DFT results

[harmonic transition-state theory on optB88-vdW//rev-vdW-DF2] reaction C2H2* → 2 CH* on Al-terminated θ-CuAl2(001) precovered with 5.5 N per nm², 1.46 nm² cell (remark: the same calculation in rev-vdW-DF2 missed its lab check on clean surfaces' barriers; the surface itself rearranges; the layer rearranges into a higher form than its reference, and a lower one may exist; an adsorbed state may be short-lived; the barrier may be too high, as the path starts above the reactants' lowest state): log10 of the forward rate constant in s⁻¹ at 200 °C = 2.2, log10 of the forward rate constant in s⁻¹ at 300 °C = 4.0, log10 of the forward rate constant in s⁻¹ at 400 °C = 5.4
[RPBE//rev-vdW-DF2] reaction Co(iPr-dad)2(g) + 2 SiH3N(CH3)2(g) → CoSi2(s) + 2 CH3NCH2(g) + 2 CH3CCH(g) + 3 C2H4(g) + 4 HCN(g) + 8 H2(g), iPr-dad: 1,4-diisopropyl-1,4-diazabutadiene (remark: this method missed its lab check, putting depositions too far uphill): reaction energy without zero-point or thermal corrections = 11.52 eV, ΔG at 200 °C with each gas at 1 bar = -1.77 eV, ΔG at 300 °C with each gas at 1 bar = -4.10 eV, ΔG at 400 °C with each gas at 1 bar = -6.44 eV